DFT results

According to PBEsol, spinel Zn2SnO4 in Fd-3m has a shear modulus (Hill average) of 48.31 GPa, a Young's modulus (Hill average) of 132.2 GPa, an elastic constant C11 of 201.2 GPa, an elastic constant C12 of 150.0 GPa, an elastic constant C44 of 73.83 GPa and a Poisson's ratio (Hill average) of 0.368.
At the rSCAN level, Sn₅Si₇ in P1 shows a calculated gap between filled and empty levels of 0.000 eV.
According to r²SCAN, a (110) slab of ordered In₀.₅Al₀.₅N in I4̄2d (film 10.0 angstroms in thickness) has an ionization potential of 5.50 eV.
According to PBE, HfNF in Pmn21 has a transverse speed of sound in a polycrystal of 2.606 km/s and an elastic Debye temperature of 359.8 K.